Computed values

When Ga5As3Te3 (space group Pc) is calculated with HSE06, the calculated bandgap is 0.67 eV.
We ran r2SCAN+rVV10 on Cu3La3Pd2 (space group No. 189) and found that its calculated bandgap is 0.00 eV.